Formula & Space group & Theory & Result \\
\hline
aluminum phosphide AlP & Aem2 & r²SCANh & average volume per atom 21.7 Å³/atom \\
Cs2NaLiBr4 & P4/mmm & r²SCAN+rVV10 & density 3.51 g cm⁻³; energy above the lowest-energy combination of other phases 101 meV atom⁻¹; E$_{coh}$ 3.09 eV atom⁻¹ \\